DFT results

crystal, case, theory, remark, result
H_i in amorphous InGaZnO4 with a low mass density of 5.24 g/cm³, "EF at the CBM, referenced to ½H2", HSE06 (relaxed in HSE06), "a learned potential made the glass; the activation energy is too high, to judge by measurements", "standard deviation over samples of the lowest formation energy plus long-range migration barrier, charge +1 0.16 eV"
the product complex of the gas-phase ligand exchange Co(Me-amd)2 + Al(CH3)3 → Co(Me-amd)(CH3) + Al(Me-amd)(CH3)2, "quartet; Me-amd: N,N'-dimethylacetamidinate", PBE0-D3(BJ)//ωB97X-D3(BJ), not checked against measurements, "H_rel (298 K, separated reactants as zero) -164.8 kJ mol⁻¹"
near-interface Cu_Ga plus H in an a-HfO2/a-InGaZnO4 stack, 3.1 Å from interface 1 on the amorphous InGaZnO4 side, HISS, one site in one model; not checked against measurements, "ε(+1/0) − E_VBM, a-InGaZnO4 1.13 eV"
amorphous In-Zn-O with In:Zn = 5:1, "In atom (bonded to 6 O at 2.17 to 2.49 Å), defect-free, melt-quenched sample 3", LAK on r2SCAN geometries, "such values missed their lab check, which had only other elements; a learned potential made the glass", ¹¹⁵In NQCC (C_Q) 201 MHz
bare β-Si3N4 (10-10) surface, "C atom (bonded to 3 H and O) of intact adsorbed MeOH, adsorbate coverage of 0.76 per nm²", r2SCAN ΔSCF on r2SCAN+rVV10 geometries, not checked against measurements, initial-state part of the C 1s shift (relative to C bonded to 3 H and O in gaseous MeOH) 2.81 eV
Ru substituting for Cu at the Σ5 (310)[001] symmetric tilt grain boundary in θ-CuAl2, solute coverage of 1.1 nm⁻², RPBE, not checked against measurements; may include another fault beside the boundary; the solute's site lies off the boundary plane, segregation energy from the same sort of site in bulk CuAl2 (negative if bound) at the most stable site -0.05 eV
shorted MIM structure with ZrN(001) plates and a (001)-oriented Pca2_1 Hf0.5Zr0.5O2 insulator, "ordered alloy, 8 cation layers thick, ZrN (NaCl structure) strained to the film's in-plane lattice, single-domain state, abrupt interfaces, polarization zero at cubic fluorite", PBEsol on r2SCAN+rVV10 geometries, not checked against measurements, out-of-plane electric field in the film (negative when opposite to the polarization) -0.3 MV/cm
F-decorated As vacancy near the Al2O3 interface on the In-terminated InAs(001) surface, "2.0 Å from interface 1 into the InAs, whose upper (001) face is cation-terminated and abuts Al2O3", HSE06, one site in one model; its depth differs with its charge; this method missed its lab check, "A_iso(115In) of the atom with the highest spin population, q = +1 7832.8 MHz"